DFT results

TlPuTe2 (space group R-3m) | r2SCAN+rVV10 | rigidity modulus: 16.3 GPa | Young's modulus of elasticity: 42.0 GPa | Poisson's ratio σ: 0.29 | density: 8.21 g/cm3 | bulk modulus: 33.4 GPa | universal anisotropy index A^U: 2.7
RhAsP (space group P21/c) | r2SCAN | elastic constant C46: -25.9 GPa
As₂CaMn₂ (space group I4/mmm, No. 139) | r2SCAN | separation of the two highest valence bands in the VBM spin channel: 0.33 eV
Co₈CuZr₃ (space group R3m, No. 160) | r2SCAN | mean Bader effective charge QB of Zr: 1.49 e | mean Bader effective charge QB of Co: -0.53 e | mean Bader effective charge QB of Cu: -0.24 e
SrPd4SnAs2 (space group P4/mmm) | r2SCAN | volume-specific absorption cross-section σ_abs/V of a small sphere in H₂O (400–700 nm): 25 μm²/μm³ | volume-specific absorption cross-section σ_abs/V of a small sphere in H₂O (700–1350 nm): 6.9 μm²/μm³
BaGe(SO4)2 (space group R-3m) | r2SCAN | elastic constant C11: 97.4 GPa | elastic constant C12: 35.4 GPa | elastic constant C13: 44.7 GPa | elastic constant C33: 122 GPa | elastic constant C44: 9.7 GPa | elastic constant C14: 3.2 GPa
Al₃MgY₆ (space group P2₁/m, No. 11) | r2SCAN | B0: 51 GPa
ErMgInS4 (space group Imma) | r2SCAN | electron DOS effective mass: 0.22 m_0 | conduction-band effective DOS at 300 K: 2.5e+18 per cm³ | ΔE to next CB: 1.01 eV | mh: 1.1 m_0 | hole DOS effective mass: 2.0 m_0 | NV (300 K): 7e+19 per cm³